Simulation summary

Task: estimate the PET-OMat-S (machine-learned potential) result for the point defect Te_Th (q = 0) in ThSbTe (P4/nmm, No. 129) (24-atom cell, from the pure elements).
Answer: ΔEf 3.4 eV

Q: What does GGA-PBE give for the point defect V_N (q = 0) in HfN (P63/mmc, No. 194) (under -3% of biaxial strain in the (0001) plane, 36-atom cell, Hf-rich)?
A: The ΔEf is 0.1 eV.

Q: What does GGA-PBEsol give for the point defect V_Si (q = 0) in YRu2Si2 (I4/mmm, No. 139) (25-atom cell, from the pure elements)?
A: The ΔEf is 4.8 eV.

Q: What does PBE+D3(BJ) give for the point defect Ga_In (q = 0) (next to 1 In and 3 Se) in In2Ga2S3Se (P3m1, No. 156) (under +1.5% of biaxial strain in the (0001) plane, 32-atom cell, from the pure elements)?
A: The ΔEf is -0.3 eV.

Q: What does RPBE give for a neutral P vacancy in Ga4PAs3 (I-42m) (32-atom cell, from the pure elements) (remark: doubtful: it includes the strain energy of another functional's geometry)?
A: The ΔEf is 2.9 eV.

Q: What does SevenNet-l3i5 (machine-learned potential) give for the point defect V_Cd (q = 0) in CdHgSSe (R3m, No. 160) (28-atom cell, from the pure elements)?
A: The ΔEf is 2.5 eV.

Q: What does PET-OMat-S (machine-learned potential) give for the point defect C_Si (q = 0) (site 1 of 2) in Ge3Si2C (P3m1, No. 156) (24-atom cell, from the pure elements)?
A: The ΔEf is 1.2 eV.

Q: What does GGA-PBE give for the point defect V_Ni (q = 0) in TiNi2Al (Fm-3m, No. 225) (32-atom cell, from the pure elements)?
A: The ΔEf is 1.4 eV.